Calculated properties

crystal; space group; theory; calculated band-gap energy [eV]
RbTl(SH)₂; I4/m, No. 87; HSE06 hybrid DFT; 2.8
NaSr₄B₃N₆; Im3̄m, No. 229; HSE06 hybrid DFT; 3.1
C₁₀H₈ClN₃O₂Zn; P1̄, No. 2; HSE06 hybrid DFT; 3.8
BaSrIr₂N₂; P4̄m2, No. 115; HSE06 hybrid DFT; 0.0